Computed values

We ran r²SCAN+rVV10 on Al_Ge in free-standing puckered monolayer GeS (remark: a lower bound, as the guest's own compounds aren't counted; not checked against measurements) and found that its formation energy in charge state 0, Ge-rich conditions, with Al in equilibrium with fcc Al is -0.70 eV and its formation energy in charge state 0, S-rich conditions, with Al in equilibrium with fcc Al is -1.03 eV. We ran r²SCAN+rVV10 on C on S's site beside C on S's site in the same plane in free-standing monolayer 2H-WS2 (remark: a lower bound, as the guest's own compounds aren't counted; not checked against measurements) and found that its charge-neutral formation energy, W-rich limit, C from graphite is 5.02 eV and its charge-neutral formation energy, S-rich limit, C from graphite is 7.57 eV. When an adatom of H on free-standing monolayer WSe2 (2H) under 2% biaxial compression is calculated with rev-vdW-DF2 (remark: the same atoms are lower as another defect; not checked against measurements), the zero-charge defect formation energy, H2 gas reservoir is 1.95 eV. When Cu interstitial impurity inside a free-standing trigonal-prismatic (2H) MoSe2 monolayer is calculated with HSE (remark: the same atoms are lower as another defect; not checked against measurements), the E_form (neutral, fcc Cu reference) is 4.95 eV. When adjacent substitutional iron (on the molybdenum site) and oxygen (on the sulfur site) in free-standing monolayer 2H-MoS2 is calculated with rev-vdW-DF2 (remark: not checked against measurements), the formation energy when neutral (from bcc Fe, O2 gas, bcc Mo and α-S) is 1.87 eV.